{"compound": "aluminum at a Σ = 19 (331)[1-10] symmetrical tilt boundary in an fcc copper bicrystal", "system": "substituting for Cu 0.9 Å from the boundary plane, one solute atom per 1.11 nm²", "method": "r²SCAN", "remark": "this method missed its lab check", "E_seg vs. substitutional solute in bulk Cu (E_seg < 0: segregation favored) [eV]": 0.01}